Calculated properties

compound  symmetry  case  method  remark  relative energy vs. R3m ordering [meV atom⁻¹]
Ga2PSb  Ima2  -  PBEsol  -  -5.983
Y3Sc4N7  R-3m  R-3m order with 14% unlike pairs  PBEsol  -  1.359
B$_{2}$NP  P$\bar{4}$m2  Pm ordering, 67% unlike pairs  PBE  -  -25.90
ordered ZnS$_{0.5}$Se$_{0.5}$  P$\bar{4}$m2  -  PET-OMAD-S (machine-learned potential)  -  -2.535
ordered In$_{0.5}$Ga$_{0.5}$N  F$\bar{4}$3m  -  PBEsol+D3(BJ)  doubtful: it includes the strain energy of another functional's geometry  0.094